Simulation summary

Within r2SCAN, CmPo₂O₅Br (I4/mmm, tetragonal) is found to have a mean atomic volume of 16 Å³ per atom.
Within r2SCAN+U, the copper cobalt oxide CuCo₂O₄ (I4₁/amd, tetragonal) is found to have a mean atomic volume of 9 Å³ per atom.